Ta2S (Pbcm) was studied in r²SCAN, where its density equals 12.41 g/cm^3, its formation energy with respect to competing phases equals 27 meV per atom, its cohesive energy equals 7.00 eV/atom and its DOS at the Fermi level equals 0.33 per eV per atom.